Calculations on the 121Sb Mössbauer effect in BiIr2Ti2Sb [Pm] with r²SCAN yield an average Mössbauer isomer shift (IS) referenced to InSb of 2.94 mm/s. With r²SCAN, we obtain for MgSc2H2 [I4/mmm] a L* (CIELAB colour) of 81, a CIELAB red-green coordinate a* of -1, a CIE b* of 10 and a chroma (C*_ab) of 10. With r2SCAN shifted to the HSE06 gap, we obtain for SmBiO4 [C2/c] an index of refraction for b-polarized light (589 nm) of 2.34, a 589 nm index of refraction with vibration direction approximately normal to (100) of 2.34 and a principal refractive index at 589 nm (axis inclined 4° to c) of 2.43. With r²SCAN, we obtain for GdMgPd [P-62m] an elastic stiffness C11 of 97.3 GPa, an elastic stiffness C12 of 56.5 GPa, an elastic stiffness C13 of 65.5 GPa, an elastic stiffness C33 of 91.2 GPa and an elastic stiffness C44 of 33.0 GPa. With r²SCAN, we obtain for Ir3Rh [Cmmm] an atomic volume of 14 Å³/atom. Calculations on Ba7BrClF12 [P-6] with r²SCAN yield an electron occupation of the 5p subshell per barium atom of 5.9, an occupied Ba 5p band centre relative to the VBM of -9.52 eV, an electron occupation of the 4p subshell per bromine atom of 5.8, an occupied Br 4p band centre relative to the VBM of -0.31 eV, an electron occupation of the 3p subshell per chlorine atom of 5.8 and an occupied Cl 3p band centre relative to the VBM of -0.95 eV. Calculations on Pd2RhSrB [P4/mmm] with r²SCAN yield an EFG V_zz (Sr) of 2.13 ×10²¹ V/m², a η_Q(Sr) of 0.00, a magnitude of the Sr quadrupole coupling constant of 15.7 MHz, a highest pure quadrupole resonance frequency of strontium of 2.61 MHz, an EFG V_zz (Rh) of -0.26 ×10²¹ V/m² and a η_Q(Rh) of 0.00. With r²SCAN, we obtain for Ag5Zr4 [I4/mmm] an imaginary part of the interband dielectric function at 3 eV of 11 and an imaginary part of the interband dielectric function at 5 eV of 7.8.